1. WSeBr₄ [I4, tetragonal]: HSE06 hybrid DFT calculated band gap Eg 2.13 eV
2. PbCl2-type BaBrCl: DD-r2SCANH with spin-orbit coupling calculated band gap Eg 6.91 eV